First-principles data

DFT-r2SCAN gives Rb2VO2F3 [Pnma] an effective electron mass in the a direction of 10 mₑ and an electron effective mass along the b axis of 11 mₑ.